DFT results

Crystal, Space group, Method, Density [g/cm³]
SnGeF4, P21, rev-vdW-DF2, 4.30